Simulation summary

r2SCAN+rVV10 predicts that the reaction O-H* + ZrCl4 → O-ZrCl3* + HCl (first ligand exchange) on OH-terminated amorphous InGaZnO4 (6.9 OH nm⁻²) (1.16 nm² cell) (remark: one patch of a glass that a learned potential made; other bonds change too) has a TS bond length of the new H-Cl bond of 1.50 angstrom, a TS bond length of the new Zr-O bond of 2.01 angstrom, a TS bond length of the scissile O-H bond of 1.26 angstrom, a TS bond length of the scissile Zr-Cl bond of 3.39 angstrom and a lower bound on the imaginary frequency of the transition state of 266 cm-1. r2SCAN+rVV10 gives the reaction O-H* + O-TaCl4* → (O)2TaCl3* + HCl (later ligand exchange; following O-H* + TaCl5 → O-TaCl4* + HCl; the grafted Ta is bonded to one O of the surface; one surface proton has also moved) on amorphous Ta2O5 with 4.7 OH per nm² (1.27 nm² cell) (remark: one patch of a glass that a learned potential made) a d(H–Cl) at the TS (bond formed) of 1.47 angstrom, a d(Ta–O) at the TS (bond formed) of 2.03 angstrom, a TS bond length of the O–H bond that is cleaved of 1.31 angstrom, a TS bond length of the Ta–Cl bond that is cleaved of 2.74 angstrom and a lower bound on the imaginary frequency of the transition state of 565 cm-1. r2SCAN+rVV10 gives the reaction O-WCl4* + H2O → O-WCl3(OH)* + HCl (co-reactant's ligand exchange; following O-H* + WCl5 → O-WCl4* + HCl; the grafted W is bonded to one O of the surface) on hydroxylated α-Al2O3(0001) with 15.3 bridging OH/nm² (1.37 nm² cell) a d(H–Cl) at the TS (bond formed) of 1.77 angstrom, a d(W–O) at the TS (bond formed) of 2.12 angstrom, a TS bond length of the O–H bond that is cleaved of 1.05 angstrom, a TS bond length of the W–Cl bond that is cleaved of 3.41 angstrom and a lower bound on the imaginary frequency of the transition state of 103 cm-1. r2SCAN+rVV10 gives the reaction Zn-O-H* + ZrCl4 → Zn-O-ZrCl3* + HCl (next cycle's ligand exchange; following O-H* + ZnMe2 → O-ZnMe* + CH4 and then O-ZnMe* + H2O → O-Zn(OH)* + CH4; the grafted Zn is bonded to one O and one OH of the surface) on OH-terminated α-cristobalite SiO2(101) with 4.9 OH nm⁻² as single silanols (1.63 nm² cell) a TS bond length of the new H-Cl bond of 1.39 angstrom, a TS bond length of the new Zr-O bond of 1.91 angstrom, a TS bond length of the scissile O-H bond of 1.51 angstrom, a TS bond length of the scissile Zr-Cl bond of 2.87 angstrom and a lower bound on the imaginary frequency of the transition state of 280 cm-1.